PET-MAD-S 1.6 (machine-learned potential) run on hexagonal LiBC (lithium borocarbide) in P63/mmc, no. 194, at p = 3 GPa finished: volume = 7 Å³/atom